{"formula": "coesite (SiO2)", "case": "As-on-Si substitution, Wyck. 8f, x/a = 0.22, y/b = 0.41, z/c = 0.46", "xc": "r2SCAN with HSE06 band edges", "full width at half maximum of the emission band at room temperature for hole capture at charge 0 [eV]": 1.03}
{"formula": "K2SnCl6", "sg": "P21/c", "case": "(011) surface, ending in KCl over 4 Cl, from the bulk band edges", "xc": "HSE06", "ionization energy [eV]": 8.1}